crystal & case & theory & remark & energy change on moving Al from the slab center to the given site (negative if downhill) [eV per Al] \\
\hline
vacuum-separated HfO₂ (101) slab containing 6 cation planes and constructed from the tetragonal structure (space group P42/nmc) & indexed on a 3.6 × 3.6 × 5.2 Å cell, 1×2 cell, bare, doped with 2 Al for Hf and 1 O vacancy per 89 Å² cell, dopants in the second cation layer & one-shot HSE06 on r2SCAN+rVV10 orbitals and geometries & the same calculation in r2SCAN+rVV10 missed its lab check; the doped film is only metastable; the doped film is only metastable with the dopants in the middle & -0.598 \\